First-principles data

- Ca$_3$Mg$_3$N$_4$ in C2, #5: DFT-PBEsol (remark: doubtful: the cell and its end members may not have kept one structure) mixing energy relative to Ca$_3$N$_2$ and Mg$_3$N$_2$ in the R-3c structure 63.35 meV atom⁻¹